DFT results

With r²SCAN, we obtain for a free-standing wire, 0.92 nm across and running along [111], of cubic Ir (iridium) (#225) (temperature 300 K, axial current flow, 31 atoms in the 1D unit cell) (remark: not checked against measurements; a lower magnetic state may have been missed; magnetic here, unlike the bulk, perhaps spuriously; functionals differ widely on its moments) a ballistic conductance at E − EF = -0.2 eV of 5.75 G₀, a ballistic conductance at E − EF = -0.1 eV of 4.67 G₀, a ballistic conductance at E − EF = +0.1 eV of 7.90 G₀ and a ballistic conductance at E − EF = +0.2 eV of 7.59 G₀.
With a mean-field microkinetic model on rev-vdW-DF2 (worse than guessing on published processes), we obtain for thermal atomic layer deposition of Ru on Ru(0001) using Ru(cod)(CO)3 followed by NH3 (doses: 10 Pa for 2 s then 100 Pa for 10 s, with 5 s purges, cod: 1,5-cyclooctadiene) (remark: this model missed its lab check; the model has no sink for the precursor's carbon, so any that stays limits growth; no growth of Ru, with solid C favoured; that may be false, as this functional puts deposition too far uphill) a net Ru atom uptake per ALD cycle at 100 °C of 0.00 atoms/nm², a net Ru atom uptake per ALD cycle at 200 °C of 0.00 atoms/nm² and a net Ru atom uptake per ALD cycle at 300 °C of 0.00 atoms/nm².
With HSE, we obtain for substitutional NO on the Se site in a freestanding 2H-MoSe2 monolayer a stable charge state at midgap Fermi level of 0.00 e, a highest accessible stable charge state q of 1 e and a most negative stable charge state of -1 e.
With r²SCAN, we obtain for an O atom (neighbours Ga at 1.90 Å (which has 3 O), Ga at 1.90 Å (4 O), In at 2.18 Å (5 O), In at 2.53 Å (6 O); 3.23 Å from the defect) at an O vacancy holding one H (charge 0; as H on metal; the missing O was bonded to 1 Ga and 3 Zn; nearest metals Zn at 1.7 Å, Ga at 1.8 Å, Zn at 2.0 Å, In at 3.2 Å and Ga at 3.5 Å) in amorphous In-Ga-Zn oxide (In:Ga:Zn = 3:2:1) (remark: not checked against measurements; a learned potential made the glass; this form is never the stable one in HSE06) an oxygen-17 isotropic hyperfine coupling (HFC) of -35.4 MHz, a ¹⁷O hyperfine coupling Axx (smallest-magnitude principal value) of -22.8 MHz, a ¹⁷O hyperfine tensor eigenvalue of second-largest magnitude of -22.8 MHz and a largest-magnitude principal value of the ¹⁷O hyperfine tensor of -60.6 MHz.